DFT results

| Compound | Case | Theory | Remark | Reaction energy (each species adsorbed separately) [eV] |
|---|---|---|---|---|
| surface reaction BCl2_ads → BCl_ads + Cl_ads on Ru(0001) with 23.6 × 10¹⁴ cm⁻² of preadsorbed B | surface cell area 1.02 nm² | r2SCAN+rVV10//rev-vdW-DF2 | not checked against measurements; the surface itself rearranges; the layer has a lower arrangement that the search missed; the search may have missed a lower arrangement of the layer | -0.62 |